NaFe2(HPO4)(PO4) (P-1) was studied in r2SCAN+U, where its enthalpy of formation equals -2.13 eV/atom.